Computed values

PBE run on TaNbO5 (Pmc21) (remark: doubtful) finished: conduction-band effective mass = 0.77 m_0
PBE run on Sc2O2S (P63/mmc), neutral Sc vacancy, 30-atom cell, from the pure elements (remark: doubtful: it includes the strain energy of another functional's geometry) finished: defect formation enthalpy ΔHf = 10.6 eV